Simulation summary

## cobaltocene-exposed amorphous HfO2 (6.7 OH·nm⁻²) carrying O-Co(C5H5)* from reaction with O-H*, with CpH released, H2 adsorbed, cell footprint 1.19 nm², gas pressure set to 10 Pa
transition-state theory on HSE06-D3(BJ)//r2SCAN+rVV10 results
remark: not checked against measurements; one patch of a glass that a learned potential made; the precursor's own reaction is doubtful; the reference surface relaxed to a lower form
base-10 logarithm of the equilibrium fractional coverage of the intact adsorbate at 250 °C, without reactions: -7.3

## NH2-functionalized α-cristobalite SiO2(101) (4.9 groups nm⁻²), (cyclopentadienyl)tris(dimethylamido)hafnium adsorbed, cell footprint 1.63 nm², gas pressure set to 10 Pa
transition-state theory on r2SCAN+rVV10 results
remark: not checked against measurements; the slab has a lower form; the surface is metastable, as it has a lower form
base-10 logarithm of the equilibrium fractional coverage of the intact adsorbate at 250 °C, without reactions: -7.1

## clean W(110) surface, (cyclopentadienyl)tris(dimethylamido)zirconium adsorbed on a full inhibitor layer of butanethiol (bound by BuSH → C4H9S* + ½ H2; 6.1 per nm²), cell footprint 1.48 nm², gas pressure set to 10 Pa
transition-state theory on r2SCAN+rVV10 results
remark: not checked against measurements; with estimated vibrations
base-10 logarithm of the equilibrium fractional coverage of the intact adsorbate at 250 °C, without reactions: -11.2

## Si(100)-(2×1), with one OH and one H on each dimer, and every OH on the same side of the row, MoCl5 adsorbed on a full inhibitor layer of (dimethylamino)trimethylsilane (bound by SiMe3(NMe2) + H* → SiC3H9* + C2H7N; 3.4 per nm²), less one molecule per cell,, 1.18 nm² cell, gas at 10 Pa
transition-state theory on optB88-vdW//r2SCAN+rVV10 results
remark: not checked against measurements; an electron may have moved between the precursor and the surface; with estimated vibrations
base-10 logarithm of the equilibrium fractional coverage of the intact adsorbate at 400 °C, without reactions: -3.4

## TiN(111) slab with NH groups filling all the positions that would continue the N sublattice, tetrakis(tert-butoxo)hafnium adsorbed, cell footprint 1.47 nm², gas pressure set to 10 Pa
transition-state theory on optB88-vdW//r2SCAN+rVV10 results
remark: not checked against measurements
base-10 logarithm of the equilibrium fractional coverage of the intact adsorbate at 250 °C, without reactions: -4.5

## clean Cu(111) surface, SiH3(NSi2H6) adsorbed on a full inhibitor layer of aniline (bound by aniline → C6H6N* + ½ H2; 5.4 per nm²), less one molecule per cell,, cell footprint 1.48 nm², gas pressure set to 10 Pa
transition-state theory on rev-vdW-DF2//r2SCAN+rVV10 results
remark: not checked against measurements; with estimated vibrations
base-10 logarithm of the equilibrium fractional coverage of the intact adsorbate at 250 °C, without reactions: -9.7

## a-Si3N4 with 4.3 NH2/nm² and 4.3 NH/nm², MoO2Cl2 adsorbed on a full inhibitor layer of octylphosphonic acid (bound by OctPO3H2 + NH2* → PC8H18O3* + NH3; 4.3 per nm²), less one molecule per cell,, cell footprint 1.16 nm², gas pressure set to 10 Pa
transition-state theory on ωB97M-V//r2SCAN+rVV10 results
remark: not checked against measurements; one patch of a glass that a learned potential made; the reference layer relaxed to a lower form; the slab has a lower form; with estimated vibrations
base-10 logarithm of the equilibrium fractional coverage of the intact adsorbate at 400 °C, without reactions: -8.9

## amorphous WO3 with 4.1 OH per nm² (a model of tungsten's native oxide), MoO2Cl2 adsorbed on a full inhibitor layer of 3-hexyne (bound by hexyne + H* → C6H11*; 2.7 per nm²), 1.46 nm² cell, gas at 10 Pa
transition-state theory on rev-vdW-DF2//r2SCAN+rVV10 results
remark: not checked against measurements; one patch of a glass that a learned potential made; with estimated vibrations
base-10 logarithm of the equilibrium fractional coverage of the intact adsorbate at 400 °C, without reactions: -10.0